A neutral Ir vacancy (next to 6 Al and 5 Cu) in Ir2Cu3Al3 (space group P3m1) (32-atom cell, from the pure elements) was studied in MACE-MPA-0 (machine-learned potential), where its E_form equals 1.7 eV. Within AM05, a neutral vacant Zn site (Va_Zn) in Mg5Ag4Zn (space group #123) (pure-element reservoirs, 40-atom supercell) (remark: doubtful: it includes the strain energy of another functional's geometry) is found to have an E_form of 0.5 eV.